Simulation summary

Formula	Space group	Case	Theory	Remark	Surface energy [J/m2]
CoAgAl2(100) slab	I-4m2	5.5 Å thick film	r²SCAN+rVV10	-	1.91
TiV5(110) slab	C2/m	10.9 Å thick film	DFT-HSE06	doubtful: it includes the strain energy of another functional's geometry	2.43
Ti3Co2	P4/mmm	(110) surface, 4.2 Å film	r²SCAN+rVV10	doubtful: it includes the strain energy of another functional's geometry	2.29
Pb4S3Se(010) slab	P2_1/m	10.5 Å thick film	MACE-MPA-0 (machine-learned potential)	-	0.32
In2Ga3AsSb4(100) slab	Imm2	8.7 Å thick film	HSE03	doubtful: it includes the strain energy of another functional's geometry	0.44
Hf2VPt(110) slab	P4/mmm	4.6 Å thick film	MACE-MPA-0 (machine-learned potential)	-	1.62
AgCu6(010) slab	Immm	8.7 Å thick film	CHGNet 0.3.0 (machine-learned potential)	-	0.96
BaNi3(11-20) slab	R-3m	4.1 Å thick film	DFT-r2SCAN	-	1.25
Ta3Mo3C4(110) slab	P4mm	4.4 Å thick film	PET-OMat-S (machine-learned potential)	-	1.58
Hf2MoRu(110) slab	P4/mmm	11.4 Å thick film	r²SCAN+SOC	doubtful: it includes the strain energy of another functional's geometry	2.50
CaPdAgSi2(100) slab	I-4m2	6.3 Å thick film	DFT (LDA)	doubtful: it includes the strain energy of another functional's geometry	1.44
Sc4C2SSe(11-20) slab	P-6m2	8.6 Å thick film	DFT-r2SCAN	-	1.68
FrSnAs(10-10) slab	P6_3mc	14.6 Å thick film	BEEF-vdW	doubtful: it includes the strain energy of another functional's geometry	0.35
SrHgPb	P63mc	(11-20) surface, 10.0 Å film	DFT-HSE06	doubtful: it includes the strain energy of another functional's geometry	0.59
Sr2ScBiO6(010) slab	P2_1/c	8.7 Å thick film	DFT-PBEsol	-	1.19
Ti2VC2(001) slab	C2/m	5.5 Å thick film	DFT-r2SCAN	-	2.61
Ru2IrCo(11-20) slab	P-6m2	4.0 Å thick film	SevenNet-l3i5 (machine-learned potential)	-	2.68
Na2SrO2(11-20) slab	P-3m1	9.4 Å thick film	MACE-MPA-0+D3(BJ) (machine-learned potential)	-	1.07
TiAu2Al(110) slab	Fm-3m	9.0 Å thick film	DFT-HSE06	doubtful: it includes the strain energy of another functional's geometry	1.43
MoGeSi(101) slab	P4/nmm	12.4 Å thick film	DFT-HSE06	doubtful: it includes the strain energy of another functional's geometry	2.34
InGa3N3As(010) slab	Cm	5.2 Å thick film	DFT-r2SCAN	-	0.76
chromium gallium carbide(11-20) slab	R3m	8.5 Å thick film	PET-OMat-S (machine-learned potential)	-	2.31
La3InSn3(100) slab	C2/m	11.4 Å thick film	PET-OMat-S (machine-learned potential)	-	0.61
VRh(101) slab	P4/mmm	8.7 Å thick film	MS-B86bl	-	2.51